Within HSE06, Na3Zn2SbO6 (C2/m) is found to have a net magnetization of 0.00 μ_B/atom.
Within r2SCAN+rVV10 with independent particles and HSE06's gap, CsAs2Te4 (#1) is found to have a spread of the absorption onset energy E_onset between polarisations of 0.08 eV, an electronic contribution to the relative permittivity at the independent-particle level of 10.89, a theoretical maximum solar cell efficiency for a film 500 nm thick of 23.1 % and a linear absorption coefficient at a wavelength of 589 nm of 29.37 per μm.